{"compound": "Ag2 Cd1 Li1", "space_group": "Fm-3m, No. 225", "method": "PBE", "mean density of states in a window of roughly ±0.2 eV centred on EF [states/eV per atom]": 0.313, "avg. Fermi velocity vF [10⁵ m/s]": 11.47}